When an InSe (0001) [P-6m2]/GaAs (111)B [F-43m] stack is calculated with r2SCAN+rVV10, the work of separation is 0.35 J/m², the shortest distance across is 2.55 Å and the interface dipole is -0.54 eV.